{"compound": "InScS3", "space_group": "Cmc21", "method": "TM", "mh* (harmonic average over directions) [m_e]": 0.773}
{"compound": "ordered AuCuAl1.5In0.5Te4", "space_group": "C2", "method": "r2SCAN meta-GGA", "mh* (harmonic average over directions) [m_e]": 0.215, "ΔE_mix vs. I-4 AuCuIn2Te4 and I-4 AuCuAl2Te4 [meV per atom]": 5.839}
{"compound": "ScBr2I", "space_group": "C2/m", "method": "r2SCAN+D3(BJ)", "mh* (harmonic average over directions) [m_e]": 0.750}
{"compound": "ordered SrGaTa0.5Nb0.5O5", "space_group": "P-1", "method": "DFT-LDA", "mh* (harmonic average over directions) [m_e]": 2.464}